{"compound": "PdSn", "space_group": "Pnma", "system": "r2SCAN structure, axes b < a < c", "method": "r2SCAN + spin-orbit coupling", "mean Fermi velocity [×10⁵ m/s]": 9.37}
{"compound": "CCCC(C)O/θ-CuAl₂(001) (Al-terminated)", "method": "r2SCAN+rVV10//rev-vdW-DF2", "remark": "the same calculation in rev-vdW-DF2 missed its lab check; the surface itself rearranges", "formation energy (against CH4(g), H2O(g) and H2(g)) [eV]": 8.85}
{"compound": "solid Si3NH9 (SMILES [SiH3]N([SiH3])[SiH3])", "system": "molecular crystal, space group P-1, 2 formula units per primitive cell", "method": "rev-vdW-DF2", "remark": "this method missed its lab check on differences between like compounds", "change in zero-point energy on sublimation [kJ/mol]": -4.5}
{"compound": "a-In–Ga–Zn–O with cation ratio In:Ga:Zn = 3:1:2", "system": "O atom (bonded to 1 In and 3 Zn at 2.00 to 2.10 Å), defect-free quenched configuration #3", "method": "DFT (r2SCAN)", "remark": "such values missed their lab check; a learned potential made the glass", "quadrupole coupling C_Q of ¹⁷O [MHz]": -2.54, "field-gradient asymmetry η": 0.88}
{"compound": "the gas-phase dissociation Re(OH)3⁻ → Re(OH)2 + OH⁻", "method": "ωB97M-V//ωB97X-D3(BJ)", "remark": "not checked against measurements; includes a large, rough spin-orbit shift; a ground state's spin is unsure", "dissociation energy at 0 K [eV]": 2.86}
{"compound": "RuAl(110) (clean surface)", "system": "C atom (in CH3; bonded to 3 H, and to 2 Ru of the surface) of reacted SiMe3F (split into C2H6FSi (on Ru) and CH3 (on Ru)), θ = 1.00 nm⁻²", "method": "RPBE ΔSCF on r2SCAN+rVV10 geometries", "remark": "its lab check passed, but had no case like this; other products may be lower", "core-level C 1s binding energy (from the Fermi level, calibrated to one measured line) [eV]": 283.92}
{"compound": "the reaction Rh(hfac)(CO)2* → Rh(CO)2* + hfac* on Rh(211)", "system": "hfac: hexafluoroacetylacetonate", "method": "harmonic transition-state theory on r2SCAN+rVV10//rev-vdW-DF2", "remark": "the same calculation in rev-vdW-DF2 missed its lab check on barriers; DFT didn't follow the whole path; the slab's lower magnetic state isn't used", "log10 of the forward rate constant in s⁻¹ (200 °C)": 7.1, "log10 of the forward rate constant in s⁻¹ (300 °C)": 8.1, "log10 of the forward rate constant in s⁻¹ (400 °C)": 8.8, "log10 of the backward rate constant in s⁻¹ (300 °C, per site at unit coverages)": 3.8, "log10 of the reaction probability per collision from the gas (300 °C)": 0.0}
{"compound": "beta-silicon carbide", "system": "Se-for-C substitution, 1 × 10²⁰ cm⁻³ defects in the +1 charge state, 1 unpaired electron each, excluding scattering by free carriers", "method": "r2SCAN + T-matrix and Boltzmann transport", "remark": "this method missed its lab check on dopants that give free carriers; leaves out scattering by the defect's spin or reorientation; sensitive to a small gap between the defect's levels", "mean phonon-defect scattering rate from the mass change alone (2 THz) [ns⁻¹]": 0.44, "mean phonon-defect scattering rate from the mass change alone (3 THz) [ns⁻¹]": 3.0, "mean phonon-defect scattering rate from the mass change alone (4 THz) [ns⁻¹]": 15, "mean phonon-defect scattering rate from the mass change alone (6 THz) [ns⁻¹]": 250, "mean phonon-defect scattering rate from the mass change alone (8 THz) [ns⁻¹]": 110, "mean phonon-defect scattering rate from the mass change alone (12 THz) [ns⁻¹]": 62}
{"compound": "β-phase Si₃N₄ (0001) surface with areal densities of 6.0 NH₂/nm² and 6.0 NH/nm²", "system": "band of the antisymmetric deformation of CH3 bonded to N (4 modes per cell) at the reacting site after the step N-H* + SiMe2(NMe2)2 → N-SiMe2(NMe2)* + HNMe2, 1.5 nm² per periodic cell", "method": "r2SCAN+rVV10", "remark": "the product may have lower forms", "share of the named motion in the band [%]": 77}
{"compound": "anion-substituted WZ ZnO ([S] = 4.17% of anions)", "system": "unstrained Zn₄₈O₄₆S₂ supercell", "method": "DFT (LDA)", "remark": "not checked against measurements", "lattice constant a [Å]": 3.209, "lattice constant c [Å]": 5.190}
{"compound": "gaseous Hf(NH2)(NMe2)2", "system": "name: amidobis(dimethylamido)hafnium", "method": "binary-encounter-Bethe (BEB) theory on Hartree-Fock orbitals with an ωB97M-V threshold", "remark": "not checked against measurements; Hartree-Fock's electronic state may differ from DFT's", "peak total electron-impact ionization cross section [Å²]": 23.1, "electron energy at the peak of the ionization cross section [eV]": 73}
{"compound": "a 6-atom Au cluster on Cu(111)", "system": "lowest form found, unreacted with the surface", "method": "DFT (PBEsol)", "remark": "the same calculation in r2SCAN+rVV10 missed its lab check; a larger cell may hold a lower, longer shape", "binding energy per atom against isolated adatoms (positive if bound) [eV]": 0.26, "energy to detach one atom as an isolated adatom [eV]": 0.48, "energy per atom relative to the bulk metal [eV]": 0.15, "binding energy per atom against free atoms (positive if bound) [eV]": 3.58, "energy to split into adsorbed clusters of 4 and 2 atoms [eV]": 0.75, "energy to split into adsorbed clusters of 3 and 3 atoms [eV]": 0.61}
{"compound": "2H-aluminum nitride", "system": "Au-for-Al substitution, defect conc. 1E20/cm3, q = +1, 3 unpaired e⁻, excl. free-carrier scattering", "method": "r2SCAN + T-matrix and Boltzmann transport", "remark": "this method missed its lab check on dopants that give free carriers; leaves out scattering by the defect's spin or reorientation", "mean phonon-defect scattering rate from the mass change alone (2 THz) [ns⁻¹]": 8.9, "mean phonon-defect scattering rate from the mass change alone (3 THz) [ns⁻¹]": 180, "mean phonon-defect scattering rate from the mass change alone (4 THz) [ns⁻¹]": 510, "mean phonon-defect scattering rate from the mass change alone (6 THz) [ns⁻¹]": 84, "mean phonon-defect scattering rate from the mass change alone (8 THz) [ns⁻¹]": 56, "mean phonon-defect scattering rate from the mass change alone (12 THz) [ns⁻¹]": 76}
{"compound": "polar orthorhombic (Pca21) ZrO2 with Y on 6.25% of the cation sites and Nb on 6.25% of the cation sites", "system": "stress-free, one quasi-random Zr28Y2Nb2O64 cell", "method": "DFT (r2SCAN)", "remark": "not checked against measurements", "lattice constant a [Å]": 5.293, "lattice constant b [Å]": 5.080, "lattice constant c [Å]": 5.106}
{"compound": "CH₃C* -> CH₂C* + H* on PtSi(011) with Si termination, in the b < a < c setting", "method": "r2SCAN+rVV10//rev-vdW-DF2", "remark": "the same calculation in rev-vdW-DF2 missed its lab check; the surface itself rearranges", "activation barrier from the adsorbed reactant [eV]": 0.95}
{"compound": "the gas-phase dissociative electron attachment e⁻ + HfH(NMe2) → HfH + NMe2⁻", "method": "ωB97M-V//ωB97X-D3(BJ)", "remark": "not checked against measurements; the spin-orbit correction may lower a closed shell slightly too much", "thermochemical threshold energy at 0 K [eV]": 3.55}